DFT results

| compound | case | method | remark | result |
|---|---|---|---|---|
| monoclinic ZrO2(-111) hydroxylated to 4.5 bridged OH groups/nm² | S atom (in C2H5S; bonded to C, and to Zr of the surface; accepting 2 H bonds from O) of reacted EtSH (split into C2H5S (on Zr) and H (on O)), surface coverage 0.75 nm⁻² | HSE06 ΔSCF on r2SCAN+rVV10 geometries | its lab check passed, but had no case like this; other products may be lower | S 2p3/2 XPS binding energy referred to the vacuum level of the surface before adsorption and calibrated to a single measured peak 166.03 eV |
| OH-terminated amorphous SiO2 (4.1 OH nm⁻²) | S atom (in a molecule with no bond to the surface; bonded to H and C; accepting an H bond from O) of intact adsorbed EtSH, surface coverage 0.69 nm⁻² | r2SCAN ΔSCF on r2SCAN+rVV10 geometries | its lab check passed, but had no case like this; one small patch, and a learned potential made the glass; the surface is metastable, as it has a lower form | S 2p3/2 XPS binding energy referred to the vacuum level of the surface before adsorption and calibrated to a single measured peak 169.09 eV |
| Ru(0001)-(2×2) with 0.25 ML of O in hcp sites | S atom (bonded to H and C, and to Ru of the surface; donating an H bond to O) of intact adsorbed BuSH, surface coverage 0.99 nm⁻² | RPBE ΔSCF on r2SCAN+rVV10 geometries | its lab check passed, but had no case like this | S 2p3/2 core-electron binding energy (CEBE) from EF on a scale anchored to one measured line 163.34 eV |
| uncovered (111) face of CoSi2 with a terminal silicon–cobalt–silicon trilayer | S atom (in FS; bonded to F, and to Si and Co of the surface) of reacted SF4 (split into FS (on Co and Si) and 3 × F (on Si)), surface coverage 0.91 nm⁻² | r2SCAN ΔSCF on r2SCAN+rVV10 geometries | its lab check passed, but had no case like this; other products may be lower | S 2p3/2 core-electron binding energy (CEBE) from EF on a scale anchored to one measured line 163.14 eV |
| bare Mo(110) | S atom (bonded to H and C, and to 2 Mo of the surface) of intact adsorbed HexSH, coverage 0.89 per nm² | PBEsol ΔSCF on r2SCAN+rVV10 geometries | its lab check passed, but had no case like this; at best metastable, as a reacted form is lower | S 2p3/2 core-electron binding energy (CEBE) from EF on a scale anchored to one measured line 164.03 eV |
| Cu(111) (clean surface) | S atom (bonded to 3 O and C) of intact adsorbed MeSO3H, surface coverage 1.14 nm⁻² | r2SCAN ΔSCF on r2SCAN+rVV10 geometries | its lab check passed, but had no case like this | S 2p3/2 core-electron binding energy (CEBE) from EF on a scale anchored to one measured line 168.60 eV |
| Si(100)-(2×1), with one H on each dimer atom | S atom (in ClOS; bonded to O and Cl) of reacted SOCl2 (split into ClOS (on Si) and Cl (on Si)), coverage 0.85 per nm² | r2SCAN ΔSCF on r2SCAN+rVV10 geometries | its lab check passed, but had no case like this; other products may be lower; less sure, as electrons probably drifted into a level that the hole pulls down | S 2p3/2 XPS binding energy referred to the vacuum level of the surface before adsorption and calibrated to a single measured peak 169.33 eV |
| clean NiAl(110) | S atom (bonded to H and C, and to Ni of the surface) of intact adsorbed BuSH, surface coverage 1.08 nm⁻² | r2SCAN ΔSCF on r2SCAN+rVV10 geometries | its lab check passed, but had no case like this | S 2p3/2 core-electron binding energy (CEBE) from EF on a scale anchored to one measured line 163.64 eV |
| clean (010) face of orthorhombic NiSi (Pnma, shortest axis b) | S atom (bonded to 2 H, and to 2 Ni of the surface) of intact adsorbed H2S, surface coverage 0.89 nm⁻² | PBEsol ΔSCF on r2SCAN+rVV10 geometries | its lab check passed, but had no case like this; the thin slab distorts; the surface is metastable, as it has a lower form; at best metastable, as a reacted form is lower; a bond of the surface opens | S 2p3/2 core-electron binding energy (CEBE) from EF on a scale anchored to one measured line 164.32 eV |
| clean TiN(100) | S atom (bonded to 2 H, and to Ti of the surface) of intact adsorbed H2S, surface coverage 0.86 nm⁻² | r2SCAN ΔSCF on r2SCAN+rVV10 geometries | its lab check passed, but had no case like this | S 2p3/2 core-electron binding energy (CEBE) from EF on a scale anchored to one measured line 164.67 eV |
| Ir(111) (clean surface) | S atom (bonded to 4 F, and to Ir of the surface) of intact adsorbed SF4, surface coverage 0.98 nm⁻² | r2SCAN ΔSCF on r2SCAN+rVV10 geometries | its lab check passed, but had no case like this; at best metastable, as a reacted form is lower | S 2p3/2 core-electron binding energy (CEBE) from EF on a scale anchored to one measured line 168.41 eV |
| (0001)-oriented α-Al2O3 with its surface hydroxylated to 15.3 bridging OH per nm² | S atom (in CH3O3S, which has no bond to the surface; bonded to 3 O and C; accepting an H bond from O) of reacted MeSO3H (split into CH3O3S (with no bond to the surface) and H (on O)), surface coverage 0.73 nm⁻² | r2SCAN ΔSCF on r2SCAN+rVV10 geometries | its lab check passed, but had no case like this; other products may be lower | S 2p3/2 XPS binding energy referred to the vacuum level of the surface before adsorption and calibrated to a single measured peak 172.37 eV |
| clean RuAl(110) | S atom (bonded to H and C, and to 2 Ru of the surface) of intact adsorbed BuSH, surface coverage 1.00 nm⁻² | RPBE ΔSCF on r2SCAN+rVV10 geometries | its lab check passed, but had no case like this; at best metastable, as a reacted form is lower | S 2p3/2 core-electron binding energy (CEBE) from EF on a scale anchored to one measured line 164.10 eV |
| gaseous ethanethiol (EtSH) | S atom (bonded to H and C), isolated, in vacuum | RPBE ΔSCF on r2SCAN+rVV10 geometries | - | sulfur 2p3/2 ionisation energy referred to the vacuum level and calibrated against one measured line 169.16 eV; S 2p3/2 chemical shift referenced to the sulfur atom bonded to 2 H in the free H2S molecule -1.04 eV |
| zinc-blende ZnS(110), with one H2S for each top Zn, a third of them split into SH and H | surface S atom (bonded to H and Zn, and to Hf of the adsorbate; 0.1 Å below the adsorbate-free surface's top heavy atom) beside the adsorbed product of the step S-H* + Hf(NMe2)4 → S-Hf(NMe2)3* + HNMe2, coverage 0.82 per nm² | PBEsol ΔSCF on r2SCAN+rVV10 geometries | its lab check passed, but had no case like this; the surface is metastable, as it has a lower form; the product may have lower forms | S 2p3/2 XPS binding energy referred to the vacuum level of the surface before adsorption and calibrated to a single measured peak 167.19 eV; S 2p3/2 binding energy shift relative to the substrate peak 0.72 eV |
| bare C54-TiSi2(001) | S atom (bonded to H and C, and to Ti of the surface) of intact adsorbed MeSH, coverage 0.64 per nm² | PBEsol ΔSCF on r2SCAN+rVV10 geometries | its lab check passed, but had no case like this; the thin slab distorts; the surface is metastable, as it has a lower form | S 2p3/2 core-electron binding energy (CEBE) from EF on a scale anchored to one measured line 163.99 eV |
| clean AlN(10-10) | S atom (in F3S; bonded to 3 F, and to N of the surface) of reacted SF6 (split into F3S (on N) and 3 × F (on Al)), surface coverage 1.08 nm⁻² | HSE06 ΔSCF on r2SCAN+rVV10 geometries | its lab check passed, but had no case like this; other products may be lower; less sure, as electrons probably drifted into a level that the hole pulls down; functionals disagree widely | S 2p3/2 XPS binding energy referred to the vacuum level of the surface before adsorption and calibrated to a single measured peak 177.15 eV |
| hydroxyl-covered monoclinic HfO2(-111) with OH densities of 2.3 nm⁻² (terminal) and 2.3 nm⁻² (bridging) | S atom (bonded to H and C, and to Hf of the surface; donating an H bond to O) of intact adsorbed EtSH, surface coverage 0.76 nm⁻² | r2SCAN ΔSCF on r2SCAN+rVV10 geometries | its lab check passed, but had no case like this | S 2p3/2 XPS binding energy referred to the vacuum level of the surface before adsorption and calibrated to a single measured peak 168.17 eV |
| hydroxylated anatase TiO2(001), with 4.7 terminal OH per nm² | S atom (bonded to H and C, and to Ti of the surface) of intact adsorbed EtSH, coverage 0.78 per nm² | r2SCAN ΔSCF on r2SCAN+rVV10 geometries | its lab check passed, but had no case like this; the real surface's full reconstruction is left out | S 2p3/2 XPS binding energy referred to the vacuum level of the surface before adsorption and calibrated to a single measured peak 168.96 eV |
| Co(0001) (clean surface) | S atom (in C6H5S; bonded to C, and to 2 Co of the surface) of reacted PhSH (split into C6H5S (on Co) and H (on Co)), surface coverage 1.19 nm⁻² | PBEsol ΔSCF on r2SCAN+rVV10 geometries | its lab check passed, but had no case like this; other products may be lower | S 2p3/2 core-electron binding energy (CEBE) from EF on a scale anchored to one measured line 162.38 eV |
| amorphous InGaZnO4 with 6.9 OH per nm² | S atom (in SH; bonded to H, and to Zn of the surface; accepting 2 H bonds from O, donating an H bond to O) of reacted H2S (split into SH (on Zn) and H (on O)), coverage 0.86 per nm² | HSE06 ΔSCF on r2SCAN+rVV10 geometries | its lab check passed, but had no case like this; one small patch, and a learned potential made the glass; the surface is metastable, as it has a lower form; other products may be lower | S 2p3/2 XPS binding energy referred to the vacuum level of the surface before adsorption and calibrated to a single measured peak 166.58 eV |
| bare W(110) | S atom (in C2H5S; bonded to C, and to 3 W of the surface) of the adsorbed product of the step EtSH → SEt* + H* (EtSH dissociates at a bond to H), coverage 0.88 per nm² | PBEsol ΔSCF on r2SCAN+rVV10 geometries | its lab check passed, but had no case like this; the product may have lower forms | S 2p3/2 core-electron binding energy (CEBE) from EF on a scale anchored to one measured line 162.98 eV |
| gaseous tert-butanethiol (tBuSH) | S atom (bonded to H and C), isolated, in vacuum | RPBE ΔSCF on r2SCAN+rVV10 geometries | - | sulfur 2p3/2 ionisation energy referred to the vacuum level and calibrated against one measured line 168.74 eV; S 2p3/2 chemical shift referenced to the sulfur atom bonded to 2 H in the free H2S molecule -1.46 eV |
| hydroxylated (111)-oriented slab of bixbyite In2O3 with 3.4 bridged OH groups per nm² | S atom (in CH3O3S; bonded to 3 O and C) of the adsorbed product of the step OH* + MeSO3H → O3SMe* + H2O, surface coverage 0.56 nm⁻² | PBEsol ΔSCF on r2SCAN+rVV10 geometries | its lab check passed, but had no case like this; the product may have lower forms | S 2p3/2 XPS binding energy referred to the vacuum level of the surface before adsorption and calibrated to a single measured peak 172.89 eV |